Relaxed structures from a DFT study of an O vacancy near the interface of amorphous Al2O3 on monolayer WSe2

They can include metastable forms and reference structures, such as a clean host or a free molecule. Learned potentials proposed many of the starting structures, and made any amorphous part.

A periodic cell (Al64H8O99Se32W16, charge +1, net moment 1 μB), relaxed in r2SCAN+rVV10:
219
Lattice="13.1978 0 0 0 11.4296 0 0 0 19.3007" pbc="T T T"
Se 3.841 6.517 1.547
Se 5.493 9.406 1.544
Se 0.557 0.818 1.624
Se 3.84 0.828 1.577
Se 7.156 0.838 1.587
Se 2.182 3.674 1.591
Se 5.5 3.67 1.588
Se 8.797 3.698 1.626
Se 0.528 6.539 1.596
Se 7.155 6.526 1.565
Se 10.441 6.567 1.633
Se 2.186 9.402 1.561
Se 8.802 9.413 1.575
Se 12.09 9.415 1.589
Se 10.451 0.85 1.652
Se 12.073 3.725 1.666
W 2.201 5.585 3.242
W 5.493 5.589 3.235
W 3.846 8.428 3.202
W 7.134 8.441 3.215
W 0.548 8.45 3.244
W 5.494 11.305 3.236
W 0.548 2.739 3.288
W 3.84 2.728 3.256
W 7.148 2.733 3.274
W 10.436 2.771 3.312
W 8.785 5.603 3.28
W 12.09 5.617 3.303
W 10.442 8.47 3.27
W 2.211 11.296 3.257
W 8.77 11.294 3.271
W 12.122 11.293 3.282
Se 0.575 0.827 4.932
Se 3.857 0.823 4.921
Se 7.12 0.822 4.931
Se 10.447 0.819 4.928
Se 2.208 3.695 4.936
Se 5.485 3.693 4.923
Se 3.849 6.541 4.894
Se 0.571 6.551 4.923
Se 7.119 6.56 4.911
Se 10.431 6.576 4.949
Se 2.227 9.369 4.888
Se 5.474 9.384 4.875
Se 8.752 9.372 4.899
Se 12.111 9.391 4.934
Se 8.767 3.708 4.965
Se 12.106 3.711 4.973
H 1.438 7.712 7.04
H 1.753 11.32 7.188
Al 10.48 0.447 7.433
H 9.564 6.282 7.446
H 7.446 8.519 7.723
O 9.689 10.275 7.663
O 6.972 9.368 7.774
O 1.534 10.577 7.77
O 12.175 0.509 7.927
O 1.34 2.076 7.943
O 9.476 5.462 7.938
O 1.337 7.692 8.003
O 9.08 1.152 8.106
O 6.892 6.158 8.134
O 4.232 7.529 8.1
O 6.603 0.461 8.308
O 11.685 3.274 8.293
O 7.1 3.412 8.31
O 12.055 6.023 8.313
O 12.12 8.985 8.278
O 4.281 1.959 8.391
Al 8.015 10.902 8.352
Al 12.919 2.152 8.538
O 4.416 4.755 8.515
Al 5.324 8.962 8.478
Al 13.071 10.487 8.486
O 4.223 10.325 8.605
Al 5.399 3.312 8.689
Al 12.871 7.408 8.721
Al 10.941 4.765 8.82
Al 7.962 4.988 8.81
Al 5.383 6.333 8.879
Al 5.048 0.437 8.99
Al 2.749 7.362 9.039
Al 10.542 9.482 8.989
Al 2.611 2.014 9.069
Al 8.314 2.358 9.071
Al 2.469 10.306 9.37
O 9.362 3.717 9.525
O 5.938 8.046 9.816
O 2.32 5.884 9.863
O 9.81 8.21 9.862
O 2.719 0.497 10.036
O 0.707 10.107 9.982
O 8.429 10.485 10.065
Al 3.63 4.649 10.174
O 2.881 8.698 10.218
O 13.17 1.821 10.306
O 2.493 3.224 10.391
O 5.319 3.393 10.515
O 0.091 7.458 10.471
O 7.79 1.736 10.607
O 4.942 5.933 10.638
O 5.124 0.645 10.73
O 7.633 5.034 10.653
O 10.682 5.519 10.66
Al 1.022 6.035 11.134
Al 8.564 8.967 11.112
Al 9.268 4.443 11.235
Al 12.067 0.874 11.337
O 0.101 4.499 11.281
Al 10.745 7.282 11.283
Al 8.608 0.287 11.424
Al 13.185 9.274 11.391
Al 6.194 1.825 11.527
Al 1.004 2.885 11.506
Al 5.777 7.677 11.495
O 10.317 0.913 11.611
Al 6.052 4.761 11.578
Al 3.556 0.616 11.68
O 11.475 8.908 11.754
O 9.126 7.476 11.979
Al 3.004 8.658 12.016
O 6.931 8.94 12.011
O 10.482 3.466 12.153
Al 11.75 4.744 12.185
O 12.733 10.896 12.249
O 3.622 10.362 12.408
O 7.104 0.458 12.536
O 2.055 6.276 12.488
O 1.318 8.894 12.548
O 9.086 10.113 12.473
O 1.913 1.049 12.558
O 6.643 3.303 12.633
O 6.48 6.37 12.63
O 4.417 7.806 12.636
O 11.708 6.502 12.662
O 4.345 1.906 12.802
O 12.584 1.885 12.772
O 4.549 4.787 13.018
O 1.841 3.504 13.064
O 8.79 5.112 13.114
Al 10.809 10.008 13.108
Al 8.144 6.753 13.157
Al 10.595 1.945 13.272
Al 0.404 0.534 13.534
Al 7.382 9.655 13.611
Al 2.667 5.157 13.713
O 8.766 2.214 13.768
O 12.245 4.318 13.843
Al 5.047 6.484 13.809
Al 2.798 1.989 13.909
Al 5.239 3.232 13.909
Al 7.985 3.785 13.892
O 10.806 0.107 14.054
Al 7.543 1.008 14.134
Al 3.981 10.386 14.137
Al 11.838 7.092 14.302
Al 1.208 8.989 14.294
Al 0.515 3.578 14.377
O 7.933 8.041 14.352
O 10.993 8.711 14.404
O 5.617 9.966 14.617
O 0.538 10.571 14.733
O 3.609 6.222 14.834
O 2.91 9.111 14.846
O 7.966 10.879 14.785
O 3.375 0.472 14.871
O 6.185 1.829 14.922
O 1.02 1.9 14.877
O 6.592 4.336 14.856
O 11.007 2.347 15.014
O 3.715 3.226 14.958
O 1.446 4.941 15.035
O 0.242 7.669 14.958
Al 11.249 4.091 15.345
O 11.135 5.975 15.492
O 5.888 6.976 15.457
Al 10.682 0.673 15.758
O 9.442 4.203 15.928
Al 7.605 7.655 16.098
O 12.847 3.638 16.248
Al 10.604 8.966 16.154
Al 4.441 6.454 16.35
O 8.989 1.223 16.408
Al 5.806 10.162 16.402
O 12.3 0.557 16.548
Al 8.275 10.93 16.542
Al 3.263 0.539 16.647
Al 6.665 4.72 16.565
O 9.448 7.728 16.554
O 9.971 10.504 16.557
Al 0.245 10.601 16.564
Al 6.127 1.786 16.698
Al 0.349 1.89 16.674
Al 3.668 3.504 16.718
Al 0.935 4.846 16.712
Al 9.692 5.955 16.687
Al 3.07 8.976 16.667
Al 0.229 7.832 16.785
O 7.225 9.238 16.824
O 7.807 6 16.896
O 12.197 9.099 16.911
Al 9.008 2.842 17.021
O 4.89 4.818 16.997
O 1.388 9.193 17.023
O 4.111 10.401 16.965
O 6.632 0.17 17.079
O 1.561 0.523 17.096
O 4.377 1.893 17.164
O 7.194 3.126 17.261
O 2.065 3.642 17.345
O 3.784 7.621 17.372
O 0.421 6.292 17.483
O 10.277 2.874 18.23
O 10.548 5.481 18.155
H 11.456 5.807 18.208
O 12.853 2.213 18.41
H 11.853 2.401 18.359
H 10.467 3.835 18.398
H 0.056 2.933 18.916

A periodic cell (Al64H8O99Se32W16, charge +2), relaxed in r2SCAN+rVV10:
219
Lattice="13.1978 0 0 0 11.4296 0 0 0 19.3007" pbc="T T T"
Se 0.89 1.366 1.55
Se 4.165 1.383 1.495
Se 7.479 1.377 1.491
Se 10.771 1.359 1.549
Se 2.512 4.23 1.506
Se 5.815 4.229 1.494
Se 9.107 4.236 1.528
Se 12.417 4.246 1.542
Se 0.862 7.097 1.518
Se 4.173 7.075 1.479
Se 7.476 7.083 1.489
Se 10.766 7.111 1.528
Se 5.822 9.95 1.471
Se 2.515 9.956 1.498
Se 9.126 9.955 1.507
Se 12.412 9.964 1.518
W 5.82 0.427 3.15
W 4.182 8.984 3.137
W 2.537 0.432 3.181
W 9.11 0.427 3.185
W 12.425 0.426 3.204
W 0.879 3.284 3.199
W 4.168 3.284 3.17
W 7.455 3.273 3.169
W 10.764 3.275 3.188
W 2.536 6.132 3.163
W 5.821 6.135 3.159
W 9.114 6.143 3.178
W 12.407 6.146 3.194
W 0.867 9.011 3.172
W 7.462 8.994 3.15
W 10.767 9.009 3.193
Se 4.189 1.38 4.838
Se 7.45 1.374 4.84
Se 5.815 4.236 4.837
Se 9.098 4.216 4.828
Se 0.886 7.097 4.809
Se 4.182 7.092 4.819
Se 7.458 7.098 4.828
Se 2.55 9.942 4.804
Se 5.81 9.953 4.804
Se 9.086 9.952 4.832
Se 0.885 1.377 4.861
Se 10.76 1.377 4.866
Se 2.531 4.239 4.854
Se 12.412 4.233 4.86
Se 10.75 7.104 4.86
Se 12.425 9.956 4.863
H 1.358 7.231 6.973
H 2.083 10.302 7.033
H 9.318 5.887 7.106
H 7.307 8.147 7.618
O 6.896 9.027 7.711
O 9.342 5.219 7.796
O 1.663 10.178 7.901
O 1.26 1.891 8.026
O 1.296 7.211 7.956
O 9.734 9.842 8.032
O 9.037 0.769 8.123
O 6.826 5.959 8.109
O 6.531 0.152 8.185
O 7.056 3.163 8.227
O 4.205 7.307 8.18
O 12.126 0.357 8.323
O 12.217 8.919 8.329
Al 7.929 10.544 8.297
O 4.24 1.702 8.391
O 11.391 6.574 8.358
O 11.962 3.566 8.471
O 4.384 4.516 8.483
Al 10.526 8.31 8.469
Al 13.194 10.382 8.473
Al 5.354 3.062 8.628
Al 5.32 8.712 8.571
Al 12.88 2.128 8.659
Al 7.868 4.745 8.738
Al 12.908 7.321 8.748
Al 10.435 11.389 8.729
Al 10.787 4.78 8.83
O 4.223 10.051 8.803
Al 8.311 2.118 8.929
Al 5.341 6.093 8.908
Al 5.046 0.197 9.006
Al 2.576 1.747 9.079
Al 2.705 7.064 9.052
O 9.338 3.53 9.415
Al 2.5 10.025 9.577
O 2.277 5.579 9.887
O 5.955 7.814 9.911
O 9.747 7.996 9.963
O 2.692 0.281 10.102
Al 3.626 4.378 10.144
O 0.666 9.979 10.065
O 8.034 10.228 10.059
O 2.759 8.332 10.314
O 13.154 1.752 10.42
O 2.515 2.976 10.418
O 10.462 0.374 10.5
O 7.833 1.609 10.528
O 5.331 3.19 10.47
O 0.096 7.18 10.451
O 7.586 4.811 10.592
O 4.848 5.69 10.631
O 5.132 0.527 10.731
O 10.595 5.33 10.671
Al 0.986 5.786 11.126
Al 8.537 8.853 11.143
Al 9.186 4.181 11.175
Al 8.48 0.052 11.26
Al 12.001 0.769 11.308
Al 6.246 1.714 11.443
O 0.071 4.303 11.383
Al 10.664 7.111 11.355
Al 13.138 9.155 11.448
Al 1.084 2.685 11.541
Al 6.012 4.604 11.543
Al 5.745 7.615 11.601
Al 3.575 0.455 11.702
O 11.502 8.66 11.809
O 10.397 3.159 12.063
O 9.089 7.405 12.112
Al 2.755 7.933 12.106
Al 11.657 4.517 12.186
O 6.891 8.847 12.17
O 9.261 10.131 12.219
O 12.554 10.75 12.281
O 3.55 10.269 12.435
O 7.11 0.412 12.466
O 2.07 6.224 12.459
O 1.706 1.01 12.557
O 6.573 3.164 12.616
O 6.438 6.2 12.617
O 1.222 8.724 12.607
O 11.613 6.266 12.707
O 4.379 7.616 12.729
O 4.183 1.78 12.833
O 12.282 1.652 12.851
O 4.462 4.624 13.028
O 1.762 3.42 13.114
O 8.745 4.924 13.061
Al 10.808 9.903 13.072
Al 8.097 6.571 13.192
Al 10.578 1.949 13.522
Al 0.25 0.427 13.581
O 8.727 2.118 13.806
Al 2.63 4.988 13.758
Al 2.679 1.845 13.935
Al 5.136 3.046 13.881
Al 7.885 3.658 13.894
O 12.04 4.034 13.869
Al 5.031 6.243 13.863
Al 7.007 9.344 13.866
O 10.602 0.059 14.021
Al 7.522 0.844 14.094
Al 3.798 10.221 14.138
Al 11.717 6.983 14.306
Al 1.067 8.885 14.341
Al 0.408 3.502 14.429
O 7.79 7.801 14.44
O 10.874 8.611 14.406
O 5.406 9.742 14.74
O 7.811 10.661 14.727
O 6.488 4.235 14.835
O 0.379 10.457 14.757
O 3.208 0.324 14.9
O 6.124 1.676 14.867
O 0.842 1.793 14.884
O 3.544 6.061 14.854
O 2.75 8.966 14.906
O 3.606 3.107 14.966
O 1.307 4.903 15.017
O 0.106 7.558 14.988
O 10.882 2.225 15.258
Al 11.149 4.002 15.462
O 11.039 5.868 15.517
O 5.801 6.78 15.531
Al 10.508 0.492 15.802
O 9.306 4.11 15.906
Al 7.486 7.466 16.198
Al 10.465 8.825 16.161
O 8.781 1.054 16.334
O 12.779 3.564 16.27
Al 4.325 6.313 16.395
Al 5.602 9.982 16.536
O 9.797 10.354 16.543
Al 8.09 10.754 16.511
O 12.131 0.386 16.568
Al 6.007 1.628 16.647
Al 6.548 4.592 16.567
O 9.325 7.587 16.598
Al 0.096 10.467 16.613
Al 3.1 0.418 16.678
Al 0.144 1.755 16.687
Al 3.583 3.374 16.737
Al 0.866 4.768 16.737
Al 9.579 5.823 16.738
Al 2.905 8.849 16.722
Al 0.072 7.712 16.822
O 7.073 9.079 16.841
Al 8.858 2.69 16.939
O 12.04 8.974 16.932
O 4.79 4.682 17.023
O 7.705 5.836 16.99
O 6.471 0.007 17.064
O 1.389 0.423 17.109
O 4.263 1.749 17.136
O 1.228 9.072 17.073
O 3.92 10.281 17.051
O 7.061 2.975 17.202
O 2.002 3.591 17.354
O 3.68 7.51 17.386
O 0.303 6.183 17.519
O 10.086 2.725 18.176
O 10.484 5.316 18.155
H 11.385 5.655 18.234
H 11.589 2.257 18.306
O 12.603 2.108 18.384
H 10.285 3.676 18.384
H 12.941 2.866 18.887

A periodic cell (Al64H8O99Se32W16, charge +2), relaxed in r2SCAN+rVV10:
219
Lattice="13.1978 0 0 0 11.4296 0 0 0 19.3007" pbc="T T T"
Se 5.307 9.285 1.548
Se 0.38 0.708 1.607
Se 3.666 0.713 1.571
Se 6.974 0.717 1.574
Se 10.277 0.731 1.632
Se 2.004 3.559 1.593
Se 5.318 3.556 1.579
Se 8.622 3.571 1.605
Se 0.351 6.418 1.596
Se 3.66 6.41 1.554
Se 6.967 6.408 1.554
Se 10.262 6.436 1.614
Se 2.014 9.285 1.573
Se 8.616 9.294 1.553
Se 11.922 9.291 1.572
Se 11.897 3.6 1.664
W 2.025 5.468 3.245
W 5.312 5.47 3.233
W 0.367 8.332 3.246
W 3.672 8.315 3.222
W 6.956 8.322 3.208
W 10.261 8.354 3.24
W 5.318 11.188 3.234
W 0.369 2.615 3.288
W 3.666 2.61 3.252
W 6.97 2.613 3.259
W 10.258 2.647 3.3
W 8.6 5.478 3.261
W 11.91 5.492 3.297
W 2.033 11.192 3.252
W 8.595 11.175 3.253
W 11.951 11.174 3.263
Se 0.398 0.702 4.935
Se 3.682 0.709 4.918
Se 6.95 0.707 4.918
Se 10.281 0.687 4.91
Se 2.032 3.573 4.934
Se 5.313 3.571 4.916
Se 8.588 3.584 4.947
Se 0.391 6.43 4.917
Se 3.673 6.419 4.902
Se 6.943 6.44 4.899
Se 10.242 6.466 4.912
Se 2.038 9.277 4.894
Se 5.312 9.272 4.884
Se 8.581 9.257 4.878
Se 11.92 9.27 4.913
Se 11.921 3.582 4.965
H 1.43 7.122 6.965
H 9.359 6.067 7.122
H 1.811 10.058 7.178
Al 10.505 0.227 7.384
H 7.544 8.422 7.701
O 9.797 10.033 7.665
O 9.399 5.374 7.788
O 7.086 9.277 7.781
O 1.372 7.418 7.892
O 12.093 0.667 7.99
O 1.315 2.005 7.986
O 9.189 1.005 8.129
O 6.884 6.096 8.111
O 4.268 7.499 8.118
O 1.6 10.331 8.092
O 11.464 6.846 8.249
O 12.315 9.193 8.248
O 6.745 0.408 8.273
O 7.133 3.315 8.278
O 12.073 3.862 8.34
O 4.318 1.865 8.403
Al 10.624 8.582 8.361
Al 8.13 10.795 8.407
O 4.428 4.686 8.48
Al 5.461 8.858 8.46
Al 12.929 2.394 8.576
O 4.429 10.273 8.611
Al 13.096 10.745 8.552
Al 5.422 3.249 8.666
Al 12.976 7.588 8.682
Al 7.943 4.899 8.765
Al 10.869 5.012 8.799
Al 5.394 6.26 8.901
Al 5.221 0.419 8.992
Al 8.392 2.279 9.027
Al 2.773 7.288 9.019
Al 2.621 1.915 9.077
O 9.444 3.7 9.438
Al 2.845 10.239 9.397
O 5.982 7.971 9.838
O 2.363 5.835 9.888
O 9.847 8.284 9.85
O 2.719 0.392 10.081
O 8.415 10.531 10.124
Al 3.669 4.561 10.154
O 2.784 8.654 10.213
O 13.141 2.005 10.312
O 13.133 10.745 10.27
O 2.52 3.163 10.373
O 0.186 7.534 10.392
O 5.364 3.348 10.488
O 7.879 1.767 10.607
O 7.679 4.977 10.597
O 10.7 5.596 10.585
O 4.937 5.851 10.616
O 5.179 0.613 10.728
Al 1.085 6.13 11.138
Al 8.66 9.05 11.117
Al 9.325 4.418 11.181
Al 12.285 0.757 11.312
O 0.175 4.625 11.306
Al 10.757 7.352 11.276
Al 8.709 0.324 11.44
Al 6.255 1.814 11.535
Al 1 2.959 11.505
Al 6.094 4.755 11.544
Al 5.874 7.762 11.542
Al 13.097 9.452 11.525
O 10.487 0.859 11.553
Al 3.608 0.56 11.72
O 11.451 8.95 11.782
O 9.145 7.517 11.948
O 7.001 9.013 12.014
O 10.581 3.49 12.081
Al 2.938 8.409 12.097
Al 11.803 4.798 12.182
O 3.652 10.283 12.382
O 7.186 0.505 12.549
O 2.183 6.527 12.452
O 1.29 8.987 12.55
O 9.146 10.164 12.512
O 1.988 1.022 12.608
O 6.69 3.328 12.61
O 6.558 6.381 12.587
O 11.74 6.559 12.635
O 12.651 10.878 12.616
O 12.726 1.907 12.742
O 4.507 7.799 12.652
O 4.421 1.899 12.787
O 1.912 3.583 13.021
O 4.597 4.807 13.005
O 8.867 5.127 13.048
Al 8.215 6.768 13.145
Al 10.702 1.964 13.233
Al 10.877 10.127 13.158
Al 7.469 9.697 13.616
Al 0.486 0.608 13.652
O 8.857 2.268 13.706
Al 2.758 5.235 13.675
Al 8.047 3.817 13.845
O 12.318 4.368 13.814
Al 5.163 6.48 13.815
Al 2.888 2 13.903
Al 5.312 3.248 13.899
O 10.739 0.215 14.101
Al 7.658 1.053 14.144
Al 4.038 10.359 14.104
Al 11.872 7.188 14.285
O 8.004 8.054 14.345
Al 1.234 9.091 14.316
Al 0.594 3.646 14.36
O 11.053 8.808 14.439
O 5.679 9.973 14.605
O 6.669 4.403 14.815
O 3.7 6.257 14.814
O 2.95 9.108 14.837
O 0.665 10.665 14.846
O 8.017 10.912 14.809
O 3.461 0.471 14.86
O 6.286 1.888 14.912
O 1.125 1.981 14.887
O 3.79 3.241 14.94
O 11.1 2.424 14.982
O 1.515 5.038 14.978
O 0.28 7.754 14.961
Al 11.319 4.157 15.322
O 11.189 6.04 15.448
O 5.975 6.983 15.469
Al 10.749 0.782 15.786
O 9.524 4.265 15.924
Al 7.692 7.705 16.105
O 12.93 3.723 16.216
Al 10.676 9.059 16.195
Al 4.506 6.489 16.344
O 9.032 1.31 16.377
Al 5.881 10.208 16.382
Al 6.735 4.793 16.53
Al 3.348 0.563 16.637
O 12.389 0.668 16.568
O 9.533 7.798 16.572
O 10.044 10.598 16.618
Al 0.329 10.691 16.64
Al 8.343 10.994 16.556
Al 6.205 1.84 16.689
Al 0.47 1.996 16.696
Al 3.74 3.533 16.697
Al 1.013 4.932 16.666
Al 9.781 6.018 16.68
Al 3.132 9.006 16.667
Al 0.292 7.914 16.794
O 7.292 9.282 16.828
O 7.899 6.05 16.896
Al 9.062 2.921 17.017
O 4.954 4.85 16.975
O 12.27 9.188 16.953
O 4.185 10.422 16.96
O 6.696 0.22 17.079
O 1.655 0.606 17.131
O 1.465 9.255 17.066
O 4.451 1.93 17.151
O 7.251 3.2 17.245
O 2.117 3.684 17.285
O 3.83 7.639 17.369
O 0.496 6.36 17.465
O 10.686 5.54 18.12
H 11.6 5.856 18.141
O 10.328 2.934 18.231
O 12.962 2.339 18.419
H 11.962 2.495 18.366
H 10.543 3.893 18.379
H 0.155 3.074 18.912

A periodic cell (Al64H8O99Se32W16, charge +2), relaxed in r2SCAN+rVV10:
219
Lattice="13.1978 0 0 0 11.4296 0 0 0 19.3007" pbc="T T T"
Se 0.366 0.373 1.615
Se 3.669 0.368 1.591
Se 6.981 0.37 1.607
Se 10.268 0.386 1.647
Se 2.006 3.213 1.613
Se 5.323 3.205 1.601
Se 8.62 3.216 1.633
Se 0.349 6.055 1.601
Se 3.661 6.059 1.56
Se 6.974 6.058 1.572
Se 10.265 6.072 1.639
Se 2.014 8.942 1.56
Se 5.316 8.943 1.558
Se 11.913 8.941 1.572
Se 8.618 8.951 1.579
Se 11.891 3.249 1.697
W 5.313 5.125 3.245
W 0.372 7.977 3.232
W 3.666 7.971 3.216
W 6.957 7.971 3.224
W 10.265 7.991 3.249
W 0.371 2.273 3.306
W 3.664 2.268 3.27
W 6.969 2.267 3.29
W 10.257 2.291 3.327
W 2.023 5.126 3.259
W 8.602 5.125 3.284
W 11.918 5.145 3.324
W 2.024 10.836 3.254
W 5.32 10.838 3.254
W 8.607 10.833 3.287
W 11.936 10.824 3.273
Se 0.382 0.35 4.94
Se 3.672 0.358 4.928
Se 6.953 0.357 4.942
Se 10.294 0.356 4.949
Se 2.033 3.236 4.947
Se 5.308 3.233 4.936
Se 0.399 6.099 4.944
Se 3.672 6.085 4.909
Se 6.942 6.087 4.915
Se 10.247 6.11 4.937
Se 2.033 8.919 4.889
Se 5.299 8.915 4.887
Se 8.593 8.899 4.897
Se 11.931 8.903 4.896
Se 8.594 3.238 4.979
Se 11.925 3.234 4.991
H 1.22 7.302 7.135
H 2.075 11.164 7.13
H 7.427 8.989 7.235
H 9.697 6.259 7.36
Al 10.615 0.133 7.566
O 9.418 10.1 7.633
O 11.793 10.157 7.596
O 6.868 9.661 7.654
O 1.684 10.676 7.873
O 1.363 2.15 8.013
O 9.571 5.577 8.025
O 1.343 7.7 8.015
O 6.959 6.219 8.107
O 4.278 7.633 8.083
O 11.664 7.57 8.073
O 9.285 1.075 8.195
O 12.109 1.001 8.306
O 7.163 3.494 8.283
Al 10.588 8.93 8.269
Al 13.145 10.971 8.315
O 6.815 0.813 8.4
O 4.34 2.045 8.403
O 12.189 4.026 8.416
Al 5.401 9.03 8.422
Al 8.062 10.992 8.4
O 4.469 4.879 8.491
O 4.416 10.476 8.62
Al 12.999 2.546 8.652
Al 5.453 3.433 8.66
Al 7.999 5.039 8.8
Al 5.466 6.439 8.864
Al 5.232 0.607 9.009
Al 8.275 2.277 9.004
Al 10.811 4.776 9.027
Al 2.803 7.408 8.998
Al 13.047 8.038 8.952
Al 2.672 2.08 9.09
Al 2.77 10.389 9.327
O 9.432 3.697 9.519
O 0.154 9.761 9.631
O 6.022 8.15 9.763
O 2.398 5.983 9.921
O 10.101 8.621 9.925
O 2.675 0.532 10.071
O 8.297 10.654 10.132
Al 3.757 4.745 10.182
O 2.796 8.792 10.17
O 0.028 2.198 10.414
O 2.607 3.332 10.377
O 5.357 3.551 10.493
O 7.716 5.116 10.622
O 10.734 5.64 10.64
O 5.03 6.067 10.62
O 13.15 7.433 10.588
O 5.149 0.792 10.734
O 7.826 1.915 10.662
Al 8.668 9.161 11.068
Al 1.092 6.189 11.177
Al 9.286 4.499 11.292
Al 10.89 7.502 11.276
Al 8.617 0.45 11.444
Al 12.116 1.202 11.366
O 0.213 4.684 11.397
Al 13.139 9.549 11.43
Al 1.192 3.1 11.526
Al 5.853 7.804 11.459
O 10.377 1.017 11.596
Al 6.218 1.97 11.602
Al 6.146 4.885 11.588
Al 3.594 0.722 11.696
O 9.199 7.62 11.864
O 13.058 11.24 11.924
O 6.998 9.043 11.988
O 11.551 9.131 12.024
Al 2.943 8.552 12.058
O 10.577 3.579 12.15
Al 11.807 4.892 12.222
O 3.591 10.453 12.362
O 1.989 1.341 12.524
O 2.191 6.639 12.473
O 1.283 9.068 12.502
O 9.069 10.258 12.504
O 7.126 0.6 12.578
O 6.698 3.462 12.647
O 6.567 6.494 12.601
O 4.51 7.946 12.613
O 11.668 6.633 12.704
O 4.44 2.045 12.793
O 12.544 1.996 12.916
O 4.598 4.961 13.017
O 1.959 3.759 13.071
O 8.866 5.252 13.08
Al 8.235 6.914 13.083
Al 10.642 2.053 13.323
Al 10.657 10.072 13.287
Al 0.504 0.712 13.461
Al 7.388 9.79 13.582
O 8.829 2.359 13.741
Al 2.76 5.384 13.709
Al 5.155 6.64 13.804
Al 2.914 2.172 13.915
Al 5.356 3.41 13.929
O 12.306 4.462 13.871
O 10.821 0.21 14.094
Al 8.195 3.987 14.092
Al 4.002 10.481 14.071
Al 7.615 1.155 14.169
Al 11.796 7.243 14.332
O 8.008 8.157 14.329
Al 1.186 9.149 14.255
Al 0.611 3.778 14.389
O 10.902 8.809 14.542
O 5.64 10.068 14.571
O 0.536 10.748 14.655
O 3.426 0.594 14.813
O 3.697 6.415 14.821
O 2.904 9.224 14.778
O 7.991 10.986 14.786
O 6.253 1.985 14.942
O 1.139 2.101 14.858
O 6.659 4.503 14.872
O 0.209 7.842 14.94
O 3.817 3.382 14.969
O 1.515 5.167 15.03
O 11.022 2.483 15.075
Al 11.311 4.216 15.359
O 11.104 6.077 15.485
O 5.952 7.138 15.464
Al 10.709 0.81 15.801
O 9.344 4.298 15.77
Al 7.644 7.789 16.083
O 12.93 3.795 16.242
O 8.956 1.35 16.329
Al 10.611 9.114 16.29
Al 4.504 6.606 16.353
Al 5.832 10.282 16.355
O 12.352 0.717 16.534
Al 0.288 10.764 16.529
Al 8.278 11.048 16.544
Al 3.314 0.662 16.593
Al 0.423 2.036 16.626
Al 6.7 4.848 16.592
Al 3.096 9.098 16.603
O 9.987 10.67 16.647
Al 6.155 1.907 16.708
Al 3.731 3.649 16.729
Al 1.003 5.027 16.715
Al 9.692 6.095 16.679
O 9.466 7.866 16.652
Al 0.25 8 16.773
O 7.252 9.368 16.801
O 7.845 6.126 16.903
O 12.235 9.275 16.946
O 1.421 9.35 16.948
O 4.138 10.516 16.9
O 1.614 0.654 17.032
Al 9.007 2.954 16.968
O 4.94 4.973 17.009
O 6.638 0.284 17.073
O 4.404 2.016 17.155
O 7.215 3.252 17.282
O 2.138 3.839 17.349
O 3.792 7.757 17.353
O 0.424 6.459 17.467
O 10.313 2.957 18.118
O 10.608 5.517 18.059
H 11.51 5.863 18.107
H 10.519 3.903 18.331
O 13.032 2.319 18.398
H 12.05 2.503 18.393
H 0.282 2.997 18.924
